Calculated properties

Calculations on pentatungsten trisilicide (W₅Si₃) (I4/mcm) (off-stoichiometric, +0.2 at.% W) with r2SCAN + transition-state theory with r2SCAN vibrations (remark: this method missed its lab check on diffusion in compounds; leaves out a mechanism that could be faster; a lower path may exist) yield an activation energy for net-transport (non-tracer) diffusion of W along the c axis at 300 °C of 3.69 eV, a base-10 logarithm of the net-transport diffusion coefficient of tungsten along [001], as distinct from its tracer value, in cm²/s at 100 °C of -50.4, a base-10 logarithm of the net-transport diffusion coefficient of tungsten along [001], as distinct from its tracer value, in cm²/s at 300 °C of -33.1, a base-10 logarithm of the net-transport diffusion coefficient of tungsten along [001], as distinct from its tracer value, in cm²/s at 400 °C of -28.2, a frequency factor D_0 for net transport of tungsten along c, as distinct from tracer diffusion of 0.2 cm²/s and a ΔV* for W diffusion ∥ c (net transport, not tracer) of 0.62 atomic volumes.